Compound  Theory  Remark  E(substitutional P) − E(most stable P state there) [eV]  Energy of the P–vacancy pair on the Ru lattice sites above the P ground-state configuration there [eV]  Energy penalty for P as an interstitial or interstitialcy relative to its most stable state there [eV]
boundary diffusion of P in hcp Ru along the (11-21)[1-100] symmetric tilt boundary  PBEsol  the same calculation in r2SCAN missed its lab check  0.00  1.69  2.96